Calculated properties

Formula	Symmetry	Case	Theory	Adsorption energy of N in the RPA [eV]
γ''-NbNi3(112)	I4/mmm	sites: 1	RPA, on RPBE's structures	-0.51